Calculated properties

In2SiO5 [P-1, No. 2] was studied in HSE06, where its magnetization M equals 0.00 μB per atom. Li6MgSiAs4 [I-42m, No. 121] was studied in r2SCAN, where its magnetization M equals 0.00 μB per atom. UOCl4 [I4/m] was studied in r2SCAN, where its magnetization M equals 0.00 μB per atom. Within r2SCAN, Co8Ga7Ge5 [P3m1] (remark: the magnetic order is undecided) is found to have a magnetization M of 0.00 μB per atom. YInSe2 [R-3m, No. 166] was studied in r2SCAN+rVV10, where its magnetization M equals 0.00 μB per atom. RbReF6 [R-3, No. 148] was studied in r2SCAN (remark: the magnetic order is undecided), where its magnetization M equals 0.25 μB per atom. Within r2SCAN+rVV10, AgMgZnAlTe4 [Pc, No. 7] is found to have a magnetization M of 0.00 μB per atom. Within r2SCANh, Be7PbGe8P16 [P-4] is found to have a magnetization M of 0.00 μB per atom. Within r2SCAN, Ca2TaN3 [C2/c, No. 15] is found to have a magnetization M of 0.00 μB per atom. Within r2SCAN, KNi16Be12HgSe4 [P4/mmm, No. 123] (remark: the magnetic order is undecided) is found to have a magnetization M of 0.11 μB per atom. Within r2SCAN, Y7Co6Al5 [Pmn21, No. 31] is found to have a magnetization M of 0.00 μB per atom. BiAs3O6 [Pnma, No. 62] was studied in r2SCAN+rVV10, where its magnetization M equals 0.00 μB per atom. Within r2SCAN+U, ZnMoO4 [I-4, No. 82] is found to have a magnetization M of 0.00 μB per atom. LiTa6Nb12C15S6 [P31m, No. 157] was studied in r2SCAN, where its magnetization M equals 0.00 μB per atom. InNbO3 [R-3] was studied in r2SCAN+rVV10, where its magnetization M equals 0.00 μB per atom. Within r2SCAN+U, CuCo7As16O48 [C2/m, No. 12] (remark: the magnetic order is undecided) is found to have a magnetization M of 0.03 μB per atom.